Formula & Space group & System & Functional & Remark & Result & experiment \\
\hline
isolated slab with 6 metal-atom layers built from bulk ferroelectric Pca21 Hf₀.₅Zr₀.₅O₂ in the (010) orientation & - & polar axis c, Hf and Zr in alternate planes, with 1 × (O replaced by 2 Cl) on each face per 27 Å² cell & HSE06 on r2SCAN+rVV10 geometries & not checked against measurements & surface energy σ (mean of both faces, relative to the crystal and free HCl and H2O at 0 K) 1.02 J m-2; E_form referenced to monoclinic P21/c bulk and free molecular HCl and H₂O at 0 K 348.2 meV per cation; relative energy of the parent bulk polymorph, referenced to bulk monoclinic P21/c 66.5 meV per cation; E(products) − E(reactants) per O replaced by 2 Cl when the clean slab reacts with HCl and liberates H₂O -1.342 eV; abs(E_vac(top face) − E_vac(bottom face)) 0.00 eV; ionisation energy change ΔIE from the bare film (bulk band-edge reference, two-face average) 1.19 eV & - \\
a free-standing (111) film of 5 cation layers cut from polar orthorhombic (Pca21) ZrO2 & - & polar axis c, at -1.5% biaxial strain, with 1 × (OH⁻ added on the positive face and H⁺ added on the negative face) per 44 Å² cell & LDA on r2SCAN+rVV10 geometries & not checked against measurements & surface energy σ (mean of both faces, relative to the equally strained crystal and free H2O at 0 K) 1.01 J m-2; energy relative to the bulk monoclinic (P21/c) phase without strain and free H2O at 0 K 314.5 meV per cation; energy of the equally strained parent crystal relative to the unstrained bulk monoclinic (P21/c) phase 34.3 meV per cation; energy of reaction of the pristine film with H₂O, per charge pair formed on its faces (negative if exothermic) -2.730 eV & - \\
unsupported 12-cation-layer HfO₂ (101) slab cleaved from the monoclinic P21/c phase & - & bare & r2SCAN+rVV10 & not checked against measurements & surface energy σ (mean of both faces) 2.13 J m-2; E_rel (reference: bulk monoclinic P21/c) 452.2 meV per cation; abs(E_vac(top face) − E_vac(bottom face)) 0.01 eV & - \\
a free-standing (001) film of 6 cation layers cut from anatase (I41/amd) TiO2 & - & 2×2 cell, with 3 HF taken up on each face per 57 Å² cell & one-shot HSE06 on r2SCAN+rVV10 orbitals and geometries & not checked against measurements & surface energy σ (mean of both faces, relative to the crystal and free HF at 0 K) -0.28 J m-2; average adsorption energy E_ads per HF molecule, referenced to the clean slab (negative if favourable) -1.612 eV & - \\
(100)-oriented CuAl surface & No. 12 & outer planes as cut: AlCu/Cu/Al/Al at depths of 0.0/1.1/1.2/1.5 Å, axes: 12.1 × 4.1 × 6.9 Å & rev-vdW-DF2 & not checked against measurements & surface energy σ 1.91 J m-2 & - \\
(110)-oriented Mo surface & No. 229 & - & RPBE//rev-vdW-DF2 & not checked against measurements & surface energy σ 2.59 J m-2 & Mo (Im-3m): mean surface energy = 1.96 J/m² (solid-vapor, at the melting point) \\
(110)-oriented Al₃Ti surface & No. 139 & outer planes as cut: AlTi/Al2/AlTi/Al2 at depths of 0.0/1.4/2.7/4.1 Å, axes: 3.8 × 3.8 × 8.6 Å & optB88-vdW//rev-vdW-DF2 & not checked against measurements & surface energy σ (at mid-range chemical potentials) 2.32 J m-2 & - \\
(101)-oriented Mo₅Si₃ surface & No. 140 & outer planes as cut: Si/Mo/MoSi/Mo at depths of 0.0/0.3/0.4/0.5 Å, axes: 9.7 × 9.7 × 4.9 Å & rev-vdW-DF2 & not checked against measurements & surface energy σ (at mid-range chemical potentials) 2.56 J m-2; surface energy σ (Si-poor limit) 2.58 J m-2; surface energy σ (Si-rich limit) 2.55 J m-2 & - \\
Cu & Fm-3m & (111) surface, unreconstructed & LDA on rescaled PBEsol geometries & not checked against measurements & surface energy σ 1.77 J m-2 & Cu (Fm-3m): mean surface energy = 1.65 J/m² \\